Computed values

crystal; space group; case; theory; remark; result
OH-terminated α-Al2O3(0001) with 5.1 terminal OH nm⁻² and 5.1 bridging OH nm⁻²; -; band of the bend of OH bonded to Al (one mode per cell), in-plane cell area of 1.4 nm²; DFT (PBEsol); such values missed their lab check in r2SCAN+rVV10; harmonic vibrational frequency 671 cm^-1
unsupported (001) nanosheet comprising 6 cationic layers of antipolar Pbca-HfO2; -; indexed on a 10.0 × 5.2 × 5.0 Å cell, bare, doped with 2 N for O and 1 O vacancy per 52 Å² cell, dopants in the middle layers; r²SCAN+rVV10; not checked against measurements; "mean cation-only coordination number of N 4; mean N bond distance 2.145 angstrom; mean net atomic charge of N from Bader analysis -1.70 e; shortest distance from O vacancy to N 2.12 Å; minimum N–N separation 2.65 angstrom; average change in bond vectors far from the dopants 0.15 angstrom"
α-cristobalite SiO2(101) with 4.9 single silanols per nm²; -; band of the Si-O stretch of OH bonded to Hf and Si (one mode per cell) at the reacting site after the step O-H* + HfI4 → O-HfI3* + HI, 1.6 nm² cell; HSE06-D3(BJ); "such values missed their lab check in r2SCAN+rVV10; the product may have lower forms; less sure, as it couples to atoms that were held"; harmonic vibrational frequency 825 cm^-1
gas-phase dissociative ionization e⁻ + As(NH2)(NHtBu)2 → As(NHtBu)2 + NH2⁺ + 2 e⁻; -; -; PBE0-D3(BJ)//ωB97X-D3(BJ); not checked against measurements; thermodynamic threshold energy at 0 K 13.95 eV
amorphous In-Ga-Zn oxide (In:Ga:Zn = 10:1:1); -; O atom (bonded to 1 In, 1 Ga and 1 Zn at 1.84 to 2.14 Å), defect-free, quenched sample 5; DFT (r2SCAN); "such values missed their lab check; a learned potential made the glass; the sign means little, as η is near 1"; "¹⁷O QCC (C_Q) 3.66 MHz; quadrupolar asymmetry parameter ηQ 0.95"
monoclinic gallium sesquioxide; -; Zr–Fe complex (ZrGa–FeGa), minimum-energy configuration at every charge state; hybrid DFT (HSE06); not checked against measurements; "(+1/0) CTL above the VBM 3.17 eV; shift per unit pressure of the (+1/0) defect level measured from the valence band edge, ET − EV 18 meV/GPa; pressure coefficient of the depth of the (+1/0) charge transition level below the conduction band edge 28 meV/GPa"
gas-phase dissociative ionization e⁻ + Se(NH2)(NHtBu) → Se(NH2) + NHtBu⁺ (rearranged) + 2 e⁻; -; -; B2GP-PLYP-D3(BJ)//ωB97X-D3(BJ); not checked against measurements; thermodynamic threshold energy at 0 K 7.08 eV
TDMAT on clean Cu(100); -; adsorbed as the whole molecule, 0.99 per square nanometre; r²SCAN+rVV10; -; "deformation energy of the surface 0.41 eV; adsorbate strain energy (distortion/interaction analysis) 1.30 eV; E_int between the deformed adsorbate and surface -3.49 eV; nonlocal dispersion contribution to the adsorption energy -1.17 eV"
Ru2Al3; #139; migration of the P interstitial, top of the in-plane migration barrier, (001) plane, P in a 3Al+2Ru environment, host Al off-lattice; DFT (r2SCAN); -; "vibrational quantum of P for the lower of two modes orthogonal to the reaction coordinate (rigid host) 58 meV; higher vibrational energy ħω of P perpendicular to the migration path (host atoms fixed) 69 meV"
bare Ge(100), with buckled dimers (p(2×2)); -; "band of the antisymmetric C-H stretch of CH3 bonded to N (the higher in wavenumber of 2 such; 6 modes per cell) at the reacting site after the step Hf(NEtMe)4 → Hf(NEtMe)3* + NEtMe*, 1.3 nm² cell"; r²SCAN+rVV10; "not checked against measurements; the product may have lower forms"; IR intensity per cell with the field normal to the surface 22 km/mol
Si0.5Ge0.5(100) with Si–OH and Ge–H on every dimer, alternating sides along the dimer row; -; "N atom (in C11H24N3Zr; bonded to H, 2 C and Zr) of reacted ZrCp(NMe2)3 (turned into C11H24N3Zr (with H from the slab, on O)), coverage = 0.82/nm2"; HSE06 ΔSCF on r²SCAN+rVV10 geometries; "its lab check passed, but had no case like this; one random arrangement of the alloy; other products may be lower"; N 1s binding energy (referenced to the vacuum level of the adsorbate-free surface, calibrated to one measured line) 404.51 eV
beta-trisilicon tetranitride; #176; P–Hf complex (PSi–HfSi), charge -1, atom: N with 1 P at 1.62 Å, 1 Si at 1.69 Å and 1 Hf at 2.04 Å, 1.6 Å from the defect; r²SCAN ΔSCF; such values missed their lab check; "ΔEB(N 1s) relative to the same site in the perfect lattice -0.70 eV; N 1s core-level binding energy shift relative to the average over N sites in the perfect crystal -1.01 eV; initial-state N 1s binding-energy shift with respect to the corresponding site in the pristine crystal -0.50 eV; screening contribution to the N 1s binding-energy shift with respect to the corresponding site in the pristine crystal -0.20 eV"
vacant As site near the boundary between Al2O3 and In0.5Ga0.5As(110); -; 3.1 Å deep in In0.5Ga0.5As, measured from interface 1 (upper (110) face of In0.5Ga0.5As against Al2O3), 2 Ga + 2 In neighbours; hybrid DFT (HSE06); one site in one model; "net spin moment of the cell at charge +2 1 Bohr magnetons; shortest Ga-In distance across the vacancy in charge state +2 2.79 angstrom; largest atomic Hirshfeld spin population, on In, charge state +2 0.23 Bohr magnetons"
monoclinic zirconium(IV) oxide; #14; vacancy–Ga complex (VO–GaZr), charge 0, spin 1/2, on the O site with 3 Zr at a mean 2.09 Å, about C1 symmetry, nucleus: O with 1 Ga at 1.91 Å and 2 Zr at 2.04 to 2.16 Å, 4.04 Å from the atom with the most spin; DD-PBE0 on HSE06 geometries; this charge is never the stable one; "¹⁷O isotropic hyperfine coupling constant -19.7 MHz; axial component of the ¹⁷O hyperfine tensor, (A∥ − A_iso)/2 -2.44 MHz; electric quadrupole interaction constant eQV_zz/h of O-17 -2.70 MHz; local spin population from Voronoi analysis 0.031 electrons"
amorphous In-Ga-Zn-O (In:Ga:Zn = 1:3:6); -; O atom (bonded to 1 In, 1 Ga and 2 Zn at 1.92 to 2.17 Å), defect-free, melt-quenched sample 8; HSE06 on r²SCAN geometries; "such values missed their lab check; a learned potential made the glass"; ¹⁷O QCC (C_Q) -2.06 MHz
hydroxylated (0001) surface of hexagonal La2O3 with 10.0 OH groups per nm²; -; "reaction O-H* + O-Zr(C5H5)(NMe2)2* → (O)2Zr(C5H5)(NMe2)* + HNMe2 (later ligand exchange; following O-H* + ZrCp(NMe2)3 → O-Zr(C5H5)(NMe2)2* + HNMe2; the grafted Zr is bonded to one O and one OH of the surface), A = 1.20 nm² per surface cell"; r²SCAN+rVV10; not checked against measurements; energy change of reaction to the separated products at the most favorable site identified -0.08 eV
polar orthorhombic (Pca21) Hf0.5Zr0.5O2 with Zn on 3.12% of the cation sites and W on 3.12% of the cation sites; -; fully relaxed, single Hf15Zr15ZnWO64 SQS; DFT (PBEsol); -; "average clamped static dielectric constant 25.3; static dielectric constant along the long a axis at fixed strain 22.2; low-frequency dielectric constant along [010], clamped cell 27.8; static dielectric constant along the polar c axis at fixed strain 26.0"
bond-breaking step CH3CH(CH3)OH* → CH3CH(CH2)OH* + hydrogen adatom on molybdenum (110) with a preadsorbed PF3 density of 3.6 nm⁻²; -; in-plane cell area 1.12 nm²; r²SCAN+rVV10//rev-vdW-DF2; the same calculation in rev-vdW-DF2 missed its lab check on clean surfaces' barriers; "intrinsic activation energy of the surface step, from the adsorbed reactant 0.55 eV; change in transition-state energy from the clean surface, with both energies relative to the gas -0.42 eV"
the reaction cyclo[CH(O)CHCHCHCHCH]* + O* → cyclo[CCHCH(O)CHCHCH]* + OH* on W(110); -; -; RPBE//rev-vdW-DF2; not checked against measurements; reaction energy with each species adsorbed separately 0.81 eV
pristine CoSi2(111) terminated by a complete Si–Co–Si triple layer; -; "surface Co atom (bonded to 6 Si, and to O and W of the adsorbate; 0.5 Å below the adsorbate-free surface's top heavy atom) beside reacted WOCl4 (split into Cl2OW (on Co and Si), Cl (on Si) and Cl (on Co and Si)), coverage = 0.91/nm2"; RPBE ΔSCF on r²SCAN+rVV10 geometries; "its lab check passed, but had no case like this; other products may be lower"; XPS chemical shift of Co 2p3/2 from the substrate component -0.22 eV
shorted metal-ferroelectric-metal structure of Pca2_1 HfO2(111) with Ru(0001) as top and bottom electrodes; -; 6 cation planes thick, hcp Ru strained to fit the film, abrupt single-domain model, polarization counted from cubic fluorite, with 1/2 O removed and 1/2 N added for each outermost cation at its top interface, polarized toward the top interface; TASK on r²SCAN+rVV10 geometries; not checked against measurements; top-contact Schottky barrier for electrons minus that of the stoichiometric contact -0.46 eV
O3≡Si• dangling bond near the SiO2/Si0.75Ge0.25(110) interface, with the Si0.75Ge0.25 pseudomorphically strained to Si; -; 4.3 Å into the amorphous SiO2 from interface 2, total charge 0, reaction: Si-H → bare Si + H on a nearby anion; r²SCAN + harmonic transition-state theory; "one path at one site in one model; only H's modes are counted; no tunnelling; the same calculation in HSE06 missed its lab check"; "KIE (kH/kD) of the forward reaction at 125 °C 2.3; KIE (kH/kD) of the forward reaction at 400 °C 1.7"
BiSbTe3; #10; Ni interstitial defect (Ni_i), chemically ordered alloy, elemental reservoirs (Δμi = 0 for all species); r²SCAN+rVV10 with HSE06 band edges; "an unsure finite-size correction; a lower state may be missing; not checked against measurements"; "formation energy for EF in the middle of the band gap 0.76 eV; favored charge state for the Fermi level at the gap center 0.00 e"
amorphous In-Zn-O with In:Zn = 1:1; -; "O atom (bonded to 2 In and 2 Zn; 2.86 Å from the defect) at interstitial H (charge -1; as H on metal; nearest metals In at 1.8 Å, Zn at 2.6 Å, In at 3.1 Å, Zn at 3.1 Å and Zn at 3.1 Å)"; DFT (r2SCAN); "not checked against measurements; a learned potential made the glass; usually not the lowest form at this charge; without the cell's charged background, about 0.2 eV higher per unit of positive charge; with the core hole its sign may differ"; "O 1s binding energy shift in the initial-state approximation, relative to the O mean in the pristine film 0.08 eV; initial-state O 1s core-level binding energy shift relative to the same atom in the defect-free structure 0.01 eV"
WF6 adsorbed on hydroxylated tetragonal SrTiO3(001), SrO-ended, with 3.3 OH that bridge two Sr and 3.3 lattice OH per nm²; -; coverage 0.83 per nm², intact; rev-vdW-DF2//r²SCAN+rVV10; "not checked against measurements; the real surface's reconstruction is left out; the surface is metastable, as it has a lower form; a bond of the surface opens"; E_slab+ads − E_slab − E_ads,free -2.96 eV
elemental silicon; -; Zn–C complex (ZnSi–CSi), minimum-energy configuration at every charge state; hybrid DFT (HSE06); -; "formation energy relative to the unstrained crystal at -1.5% hydrostatic volume strain, charge -1, Fermi energy at the valence band edge -205 meV; formation energy relative to the unstrained crystal at +1.5% hydrostatic volume strain, charge -1, Fermi energy at the valence band edge 192 meV; change in defect formation energy at -2% biaxial strain in the (001) plane, most favorable orientation, charge state -1, Fermi level at the VBM -563 meV; change in defect formation energy at +2% biaxial strain in the (001) plane, most favorable orientation, charge state -1, Fermi level at the VBM 58 meV; change in defect formation energy at -1% strain under uniaxial stress along [110] for charge state -1, most favorable orientation, Fermi level at the VBM -227 meV; change in defect formation energy at +1% strain under uniaxial stress along [110] for charge state -1, most favorable orientation, Fermi level at the VBM 9 meV"
indium gallium zinc oxide; #10; Ga-site Rh (RhGa), Ga and Zn ordered in rows, charge -1, spin 1/2, about Cs symmetry, nucleus: Zn with 4 O at 1.95 to 1.99 Å, 3.14 Å from the atom with the most spin, mean of 2 alike; hybrid DFT (HSE06); -; "local spin population from Voronoi analysis 0.013 electrons; local s-channel spin population (PAW-sphere projection) -0.001 electrons; d contribution to the site's PAW-sphere spin magnetisation 0.005 electrons"
amorphous Ga-Zn-O with Ga:Zn = 1:5; -; Zn atom (bonded to 4 O at 1.96 to 2.01 Å) (the higher in coupling of 2 such), defect-free, melt-quenched sample 7; HSE06 on r²SCAN geometries; "such values missed their lab check; a learned potential made the glass"; C_Q (e²qQ/h) of ⁶⁷Zn 19.4 MHz
Si-O bond breaking by H3PO4(aq) plus H3O⁺(aq) in SiO2 modeled as a SiF3-OSi(OH)3 cluster; -; with 3 extra water molecules treated explicitly, 1 mol L⁻¹ preassembled etchant, via an associative pathway; r²SCAN-D4/SMD//B3LYP-D4; this method missed its lab check; relative free energy of the product complex (PC) at 25 °C, with the sum of the isolated reactants set to zero 29.5 kJ/mol
an O vacancy near the interface of La-doped HfO2/SiO2 on Si(001); -; 0.2 Å into the amorphous HfO2 from interface 2, the first interface of SiO2 with HfO2, total charge +2, reaction: H in the O vacancy + H on a nearby anion → the vacancy + H2; DFT (r2SCAN); "one path at one site in one model; an end point may not be fully relaxed; the path dips below its end; the products have a lower arrangement; only H's modes are counted; not checked against measurements"; "ΔZPE of the forward barrier for H -0.239 eV; ZPE correction to the forward barrier (D) -0.169 eV; zero-point energy correction to the reverse barrier for hydrogen -0.119 eV; zero-point energy correction to the reverse barrier for deuterium -0.084 eV; zero-point energy correction to the reaction energy, with hydrogen -0.120 eV; zero-point vibrational energy (ZPVE) correction to the energy of reaction, deuterium case -0.085 eV"
the reaction CH3OH* → CH3* + OH* on Rh(111) precovered with 11.9 O per nm²; -; 1.01 nm² cell; r²SCAN+rVV10//rev-vdW-DF2; "not checked against measurements; the slab's lower magnetic state isn't used"; reaction energy with each species adsorbed separately 0.92 eV
a shorted capacitor of polar (Pca21) ZrO2 (001) between Ti-ended TiN(111) electrodes; -; 8 cation planes thick, rock-salt TiN strained to fit the film, abrupt single-domain model, polarization counted from cubic fluorite, with 1/2 O added for each outermost cation at its top interface, polarized away from the top interface; PBEsol with a finer k-mesh on r²SCAN+rVV10 geometries; "the same calculation in HSE06 missed its lab check; a band edge is near the Fermi level in r2SCAN+rVV10, so carriers may spill into the film; electrons in the film probably pin an interface's barrier"; "Schottky barrier for electrons ΦBn (P away from the contact) 0.49 eV; Φn (P pointing toward the interface) 0.24 eV; hole injection barrier at the electrode from which the polarization points away 3.37 eV; φBp at the interface where P points from the film into the electrode 3.62 eV"